Simulation summary

At the r2SCAN level, orthorhombic MgZnSnO4 (Pmc2_1, No. 26) (remark: doubtful: it includes the strain energy of another functional's geometry) shows an enthalpy of mixing ΔH_mix from the Pbam end members Mg2SnO4 and Zn2SnO4 of 9.762 meV per atom.